Simulation summary

Crystal & Space group & Case & Functional & A_iso(¹³C) [MHz] & Axial component b of the carbon-13 hyperfine tensor (A∥ = a + 2b) [MHz] & Voronoi atomic spin population ρ [electrons] & PAW-sphere s spin population of the atom [electrons] & Site-projected net spin of p character (PAW sphere) [electrons] \\
\hline
4H-SiC & P6_3mc & C monovacancy paired with B incorporated on the C sublattice, 4H polytype, charge 0, spin 1/2, on the quasi-cubic site of C and the quasi-cubic site of C, about C1 symmetry, nucleus: C with 4 Si at 1.87 to 1.88 Å, 4.87 Å from the atom with the most spin & HSE06 & 21.5 & 3.52 & 0.037 & 0.003 & 0.017 \\